With DFT (r2SCAN), we obtain for La2Ni3PdSn4 (P-4m2) a magnitude of C_Q(Pd) of 27.2 MHz and a maximum palladium nuclear quadrupole resonance (NQR) frequency of 8.15 MHz.